With DFT-PBE, we obtain for Al4As3P in P-43m a CBM effective mass of 0.31 m_e. Calculations on cubic BaSnO<sub>3</sub> in #221 with r²SCAN+D3(BJ) yield a CBM effective mass of 0.20 m_e. Measurements on BaSnO3 (Pm-3m) find an electron mass of 0.35 m_e (film, 9e+19 carriers per cm³, La-doped, heteroepitaxial on SrTiO3, IR spectroscopy).